With GGA-PBEsol, we obtain for Nb₄CuGeH₂ in I422 a crystallographic density Dx of 8.32 g/cm3 and a DOS at EF of 0.53 per eV per atom. With r²SCAN, we obtain for lutetium oxysulfide in P3̄m1 a crystallographic density Dx of 8.95 g/cm3, an energy above the lowest-energy combination of other phases of -96 meV per atom and an E_coh of 6.92 eV/atom. When it is measured, the density is 8.9 g/cm³.